Computed values

Fe2Ru9Zn in P4/mmm / PET-OMat-S (machine-learned potential) (remark: without LO-TO splitting) / highest zone-center phonon: 240 cm⁻¹
Pt3In in I4/mmm, +2.4% axial strain along [110] at fixed cross-section / r2SCAN meta-GGA / mean distance to the nearest neighbour: 2.846 Å / shortest distance from In to its first shell of neighbours: 2.846 Å / longest distance from In to its first shell of neighbours: 2.955 Å
Al4PAsBiSb in Pm / r2SCAN meta-GGA / density: 4.370 g/cm³ / mean distance to the nearest neighbour: 2.503 Å / lattice constant a: 7.251 Å / lattice constant b: 4.178 Å / lattice constant c: 7.255 Å / β of the conventional cell: 109.7 °
Hf4FeIr3 in I4/mmm / r2SCAN meta-GGA (remark: doubtful) / formation energy: -0.8 eV per atom